1. PZT 50/50 in Pmm2: PBE (remark: doubtful) lattice constant c 4.487 Å
2. Au₂KO₄Rb in Amm2, -2% biaxial strain in the (001) plane: PBEsol lattice constant c 12.22 Å, density 6.020 g/cm³, shortest distance from Rb to its first shell of neighbours 2.729 Å, longest distance from Rb to its first shell of neighbours 2.874 Å, strain normal to the (001) plane 1.597 %